DFT results

intermediate in the aqueous oxidation of the Si-Sb bond of SiH2(OH)-SbH2 (a cluster model of antimony-doped silicon) by H2O2 with HCl, 3 further explicit waters, etchant at 1 mol/L, its parts already together, multistep oxidation; at this point: adduct / B3LYP-D4/C-PCM / silicon–antimony separation along the bond to the leaving group 2.609 angstrom
amorphous multicomponent oxide with In, Ga and Zn cations in a mole ratio of 10:1:1, O atom (bonded to 3 In; 2.54 Å from the defect) at interstitial H (charge -1; as a hydroxyl; nearest metals In at 2.7 Å, In at 2.8 Å, In at 2.8 Å, In at 3.0 Å and In at 3.0 Å) / LAK on r²SCAN geometries (remark: such values missed their lab check; a learned potential made the glass; metals trap two of the electrons, and in HSE06 such forms are almost never as stable as charge +1; includes a lasting rearrangement of the glass) / oxygen-17 quadrupolar coupling C_Q 4.80 MHz
aqueous cleavage of the Si-O bond of SiH(SiH3)2-OH (a cluster model of silicon) by F⁻, microsolvated by 3 extra waters, 1 mol/L etchant, associative route / ωB97M-V/C-PCM//B3LYP-D4 (remark: this method missed its lab check) / ΔG of the product complex vs. separated reactants (25 °C) 87.5 kJ mol⁻¹
a Ge dangling bond (backed by three Ge) with added F near the interface of GeO2 on Ge(001), 0.8 Å into the Ge from interface 1 / HISS (remark: one site in one model; the site was built around H, so may be tight; a lower structure may be missing; not checked against measurements) / binding energy with respect to atomic F (positive = exothermic binding), q = 0 → 0 4.43 eV / fluorine binding energy referenced to the free atom for a Fermi level at the germanium valence band edge (positive when bound) 4.43 eV / F binding energy with respect to the isolated atom, Fermi energy at the centre of the Ge band gap (positive if binding is favourable) 4.28 eV / fluorine binding energy referenced to the free atom for a Fermi level at the germanium conduction band edge (positive when bound) 3.82 eV
luzonite-type Ga0.75Al0.25As, Na_Ga defect, ordered phase of the alloy / DFT (r2SCAN) / Bader charge of the Na atom in charge state 0 0.79 e / Bader charge of the Na atom in charge state -1 0.79 e / Bader charge of the Na atom in charge state -2 0.78 e
isolated Ni adatom on Ti(0001) under 3% biaxial tensile strain / DFT-PBEsol (remark: not checked against measurements; the adatom is metastable, as it's lower once it enters or rearranges the surface) / minimum activation energy for surface diffusion by hopping 0.199 eV
Co substituting for Ni at the Σ3 (111)[1-10] symmetric tilt grain boundary in CsCl-type NiAl, 7.04 solute atoms per nm² / DFT (LDA) (remark: the functionals differ on the solute's moment) / Co dopant magnetic moment 0.00 μ_B
zinc-blende GaAs (F-43m, cubic), Va_Ga–H_i center, lowest-energy structure taken separately for each charge / hybrid DFT (HSE06) / V_rel (q = -1, EF = VBM) -6.0 Å³ / relaxation volume in charge state -1 with the Fermi level at the conduction band minimum -24.9 Å³ / minimum dE_f/dε over defect orientations for biaxial tensile strain in the (001) plane, q = -1, EF at the VBM 11 meV/% / (dE_f/dε_∥)_max over orientations, (001) biaxial strain, tension positive, q = -1, EF = E_VBM 42 meV/% / strain sensitivity of the defect formation energy under [110] uniaxial tensile stress, signed minimum over orientations (q = -1, Fermi level at VBM) -10 meV/% / max ∂E_form/∂ε for [110] uniaxial stress, tension positive, maximum taken over orientations, charge state q = -1, εF = VBM 35 meV/%
amorphous InGaZnO4, In atom (bonded to 6 O; 3.29 Å from the defect) at an O vacancy with one H 2.4 Å away (charge -1; as H on metal; the missing O was bonded to 3 In and 1 Ga; the metals nearest to the vacant site are Ga at 1.4 Å, In at 1.9 Å, In at 2.1 Å, In at 2.5 Å and Ga at 3.4 Å) / LAK on r²SCAN geometries (remark: such values missed their lab check, which had only other elements; a learned potential made the glass; it may ionize in a larger cell; metals trap two of the electrons, and in HSE06 such forms are almost never as stable as charge +1) / ¹¹⁵In quadrupolar coupling constant C_Q 234 MHz
cleavage of the Si–N bond of the silicon nitride cluster model Si(NH2)2(OH)-NHSiH3 by HF in aqueous solution, microsolvated by 6 extra waters, 1 mol/L etchant, associative route / LC-ωPBE-D3(BJ)/SMD//B3LYP-D4 (remark: this method missed its lab check; probably overstates the barrier, as another protonated group would leave first; ωB97M-V's Si-N barriers are far below those from measured etch rates) / ΔG‡ at 25 °C (maximum rise in G from the reactants or any prior minimum) 40.3 kJ mol⁻¹ / log10 of the per-bond transition state theory rate in s⁻¹ at 25 °C in 1 M etchant 5.7
α-GaN, Si_Ga–Zn_Ga center, charge state 0, C1 symmetry / DFT (r2SCAN) / average distance between the defect Si atom and 4 neighboring N atoms 1.777 angstrom / net spin magnetic moment 0 μ_B
wurtzite AlN (P6_3mc, hexagonal), Si_Al–Va_N center, charge 0, C3v symmetry, atom: the defect's Si, with 3 N as neighbours / PBEsol at r²SCAN's lattice / Einstein frequency along the stiffest axis (all other atoms fixed) 424 cm^-1
reaction MoH2(EtCp)2* → MoH(EtCp)2* + H* on Mo(110) precovered with 9.1 NH per nm², slab area 1.75 × 10⁻¹⁴ cm² per cell / rev-vdW-DF2 (remark: the layer has a lower arrangement that the search missed; the barrier may be far too high, as the path may not begin at the reactant's lowest pose) / Mo-H bond length in the transition state (breaking bond) 2.15 angstrom / ν_imag of the transition state (magnitude, slab frozen) 516 cm^-1 / net charge on the adsorbate at the saddle point (Bader partitioning) -1.61 e / zero-point energy contribution to the forward activation barrier -0.05 eV
amorphous multicomponent oxide with In, Ga and Zn cations in a mole ratio of 3:1:2, In atom (bonded to 6 O; 3.85 Å from the defect) at an O vacancy holding one H (charge -1; as H on metal; the missing O was bonded to 1 In and 3 Zn; nearest metals Zn at 1.7 Å, Zn at 1.9 Å, In at 2.0 Å, Zn at 2.1 Å and Zn at 3.3 Å) / DFT (r2SCAN) (remark: not checked against measurements; a learned potential made the glass; it may ionize in a larger cell; metals trap two of the electrons, and in HSE06 such forms are almost never as stable as charge +1; without the cell's charged background, about 0.2 eV higher per unit of positive charge; with the core hole its sign may differ) / In 1s binding energy shift without final-state effects, relative to the In average in the defect-free film 0.37 eV / initial-state ΔBE(In 1s) vs. the same atom without the defect 0.04 eV
fluorinated α-Al2O3 (0001) surface with an F coverage of 10.2 nm⁻², reaction Al(OH)* + F* + H2O(g) → Al(OH)2* + HF(g) at a top Al atom (originally bonded to 3 F and 3 O), after surface restructuring, in a cell of 1.37 nm² / HSE06-D3(BJ)//r²SCAN+rVV10 (remark: not checked against measurements; the surface has many rebuilt forms, and lower ones may exist) / reaction energy for uptake of the ligand 0.04 eV
hydroxylated m-HfO2(001) at a bridging OH coverage of 7.6 nm⁻², N atom (in C6H16HfN2; bonded to 2 C and Hf, and to Hf of the surface) of the adsorbed product of the step O-H* + O-Hf(NEtMe)3* → (O)2Hf(NEtMe)2* + HNEtMe (earlier: Hf(NEtMe)4 binds at O-H and loses NEtMe as HNEtMe), at a coverage of 0.95/nm² / HSE06 ΔSCF on r²SCAN+rVV10 geometries (remark: not checked against measurements; the product may have lower forms) / N 1s core-level shift relative to N bonded to 2 C and one Hf in gas-phase Hf(NEtMe)4 0.16 eV
an extra Mg atom in amorphous CaMgSi2O6, charge +1, Fermi level at mid-gap, mean over cells' lowest sites / DFT (r2SCAN) (remark: not checked against measurements; a learned potential made the glass; charge or spin leaves the guest in some cells) / insertion energy relative to bulk Mg -0.76 eV / solution energy (atomic Mg reference) -2.47 eV
I elimination from adsorbed SiBrI to adsorbed SiBr on Si-terminated ZrSi2(021) (lattice axes c < a < b) / rev-vdW-DF2 (remark: this method missed its lab check) / energy barrier for the surface reaction from the adsorbed initial state 0.11 eV
SiHMe3 adsorbed on fluorinated anatase TiO2(101), with 5.2 terminal F and 5.2 bridging F per nm², 0.86 intact molecules per nm² / HSE06-D3//r²SCAN+rVV10 (remark: not checked against measurements; at best metastable, as a reacted form is lower in r2SCAN+rVV10) / ΔE_ads (negative means binding) -0.48 eV
the gas-phase ligand exchange GeH4 + BCl3 → GeH3Cl + BHCl2 / r²SCAN-D4//ωB97X-D3(BJ) (remark: not checked against measurements) / ΔH‡(298 K) relative to separated reactants on the singlet surface 101.1 kJ mol⁻¹
WSe2, Se primary knock-on atom (PKA), 2H polytype, 3-fold W-coordinated, 150-atom supercell at 0 K, r2SCAN+rVV10 lattice constants, recoil along [-1 0.04 0.96 0.42], 4° from the nearest bond direction, impact parameter 0.2 Å to the W atom 2.5 Å ahead, single trajectory at a 35.7 eV recoil / r²SCAN molecular dynamics / kinetic energy of the primary knock-on atom at 694.97 fs 0.24 eV / kinetic energy of the primary knock-on atom at 1040.55 fs 0.39 eV
otherwise clean Si(001)-(2×1) surface whose top layer is Ge, reaction Ga(C2H5)2* → GaC2H5* + H* + C2H4(g) (β-hydride elimination; the group's β H atom goes to a surface Ge atom that is three or more bonds from its site) at the two atoms of one dimer (Ge-Ga(C2H5)2 and Ge-H), simulation box cross-sectional area: 2.36 nm2 / r²SCAN+rVV10 (remark: not checked against measurements; the surface rearranged as it relaxed) / reaction energy ΔE with the products at infinite separation 0.57 eV / reaction energy to the bound products, pre-desorption 0.11 eV / energy required to desorb the gaseous product 0.47 eV
hydroxylated h-La2O3(0001) with 10.0 OH nm⁻², C atom (in C2H6Al; bonded to 3 H and Al; one of 2 alike) of the adsorbed product of the step O-H* + AlMe3 → O-AlMe2* + CH4, at a coverage of 0.83/nm² / r²SCAN on r²SCAN+rVV10 geometries (remark: one of several forms of this termination; the surface is metastable, as it has a lower form; the product may have lower forms; a little less sure, as it converged slowly) / QTAIM charge of C in the presence of the core hole, including the hole's charge -1.32 e / extra electrons in the adsorbate's Bader volumes with the core hole relative to the ground state (overestimate of charge transfer) 0.11
Te-doped 4H-SiC (P6₃mc, 1.56% of C sites substituted, 7.6×10²⁰ cm⁻³), neutral periodic dopants at a hexagonal site (4 Si neighbours), undoped r2SCAN lattice, m site symmetry, no spin-orbit / TASK on r²SCAN geometries (remark: not checked against measurements; another form is close in energy, and other methods may prefer it) / shift of the conduction band minimum on doping, referenced to the host atomic cores -0.030 eV / Bloch spectral weight of the CB edge 78 % / atom-projected weight of Te at the conduction band edge EC 2.3 %
AlH2F adsorbed on Al-terminated Ni2Al3(10-11) / optB88-vdW//rev-vdW-DF2 (remark: the same calculation in rev-vdW-DF2 missed its lab check on binding energies) / harmonic-oscillator adsorption free energy at 10 Pa, 200 °C -1.05 eV / harmonic-oscillator adsorption free energy at 10 Pa, 300 °C -0.79 eV / harmonic-oscillator adsorption free energy at 10 Pa, 400 °C -0.54 eV
the aqueous cleavage of the Hf-O bond of Hf(OH)3-OHf(OH)3 (a cluster model of HfO2) by water, 6 further explicit waters, in pure water, hydrolysis / PBE0-D3(BJ)/SMD//B3LYP-D4 (remark: this method missed its lab check; the metal has fewer neighbors than in many solids, so may react far more easily than its film; the metal may hold too few waters; ωB97M-V's barriers on metals are below measured ones; forms with a further bridge, which can be much lower, were left out) / ΔG‡ at 25 °C (maximum rise in G from the reactants or any prior minimum) 51.5 kJ mol⁻¹ / decadic logarithm of the Eyring–Polanyi rate per bond in s⁻¹ at 25 °C in neat water 3.8
parallel bilayer of GaSe-type AlSe on SnS2 sliding from AbC AbbA to AbC BccB stacking, stacking order: bottom → top, anions: uppercase, in-plane lattices: strained to match / DFT (LDA) (remark: not checked against measurements; the LDA lacks long-range dispersion) / interlayer binding energy (in AbC AbbA stacking) 9.75 meV/Å²
Ge(100)-(2×1) with two H atoms per dimer, one at each end, Cl atom (bonded to Ge of the surface; one of 2 alike) of reacted Cl2 (split into 2 × Cl (on Ge)), at a coverage of 0.78/nm² / HSE06 ΔSCF on r²SCAN+rVV10 geometries (remark: not checked against measurements; other products may be lower) / Cl 2p3/2 core-electron binding energy shift (ΔCEBE) relative to Cl bound to Cl in an isolated Cl2 molecule -4.73 eV
gas-phase proton-transfer reaction In(NH2)2F + NH3 → In(NH2)3 + HF / ωB97X-D3(BJ) / reaction entropy ΔSr (298 K, 1 bar) -10.0 J/(mol K) / zero-point energy difference (products minus reactants) -6.4 kJ mol⁻¹
TaAs (I4_1md, tetragonal), freestanding (001) thin film (t = 1.17 nm), 8 atomic planes, different top and bottom terminations (top: Ta), ordered array of 8.4 N adatoms per nm² on the upper surface, at 300 K, current flow in the better-conducting in-plane ⟨100⟩ direction / DFT (r2SCAN) (remark: not checked against measurements; for the clean film: a lower magnetic state may have been missed; for the clean film: magnetic here, unlike the bulk, perhaps spuriously) / ballistic conductance normalised by that of the bare film for the same transport direction 1.36
near-interface oxygen interstitial in SiO2/Si(001) model 3, a-SiO2 at 2.4 Å from interface 1, q = 0 with 2 bonded Si, q = -2 with 2 bonded Si, Fermi level at EV(Si), against gas-phase O2 molecules / DFT (r2SCAN) (remark: one site in one model; the defect moves or rebonds away from this site; its depth differs with its charge; not checked against measurements) / E^f (q = -1) 1.21 eV
reaction Si2Cl6* → 2 SiCl3* on Si-terminated PtSi(011) (axes b < a < c) precovered with 17.7 Pt per nm², slab area 1.58 × 10⁻¹⁴ cm² per cell / harmonic transition-state theory on RPBE//rev-vdW-DF2 (remark: a lower path, on which other bonds change too, may exist; only an estimate, as no saddle converged; may be too fast, as any rise to the separated fragments isn't counted) / log10 of the reactive uptake coefficient per gas-surface collision at T = 300 °C -17.7